DFT results

| formula | symmetry | system | method | remark | result |
|---|---|---|---|---|---|
| low quartz (silicon(IV) oxide) | - | rhenium-for-silicon substitution, charge 0, spin 1/2, about C2 symmetry, nucleus: Si with 4 O at 1.60 to 1.63 Å, 3.13 Å from the atom with the most spin, mean of 2 alike | HSE06 | - | spin density integrated over the atom's Voronoi cell 0.004 electrons; spin-up minus spin-down p occupation in the atom's PAW sphere 0.001 electrons; Nd↑ − Nd↓ in the atom's PAW sphere 0.002 electrons |
| zinc-blende GaAs | F-43m | N on As's site next to S on As's site, charge 0, spin 1/2, about Cs symmetry, nucleus: Ga with 4 As at 2.45 to 2.47 Å, 4.36 Å from the atom with the most spin, mean of 2 alike | DD-PBE0 on HSE06 geometries | this charge is never the stable one; probably depends on the cell's size | spin density integrated over the atom's Voronoi cell 0.015 electrons |
| 4H-carborundum | - | beryllium-for-carbon substitution, 4H polytype, charge -1, spin 1/2, on the quasi-cubic site of C, about Cs symmetry, nucleus: Si with 4 C at 1.88 to 1.90 Å, 4.76 Å from the atom with the most spin, mean of 2 alike | PBEsol on HSE06 geometries | - | spin density integrated over the atom's Voronoi cell 0.015 electrons |
| hexagonal La2O3 | P-3m1 | Zr on La's site next to a vacancy of O, charge -2, spin 3/2, on the O site with 4 La at a mean 2.39 Å, about C3v symmetry, nucleus: La with 7 O at 2.39 to 2.79 Å, 3.87 Å from the atom with the most spin, mean of 3 alike | r2SCAN on HSE06 geometries | - | spin density integrated over the atom's Voronoi cell 0.032 electrons |